{"compound": "orthorhombic intermetallic Zr₂RhAu", "space_group": "Amm2", "method": "DFT-r2SCAN", "ρλ product along the least favorable axis [×10⁻¹⁶ Ω m²]": 18.8}
{"compound": "Sc4Ag", "space_group": "C2/m", "method": "DFT-r2SCAN", "ρλ product along the least favorable axis [×10⁻¹⁶ Ω m²]": 26.4, "spin polarization of the current [%]": -7}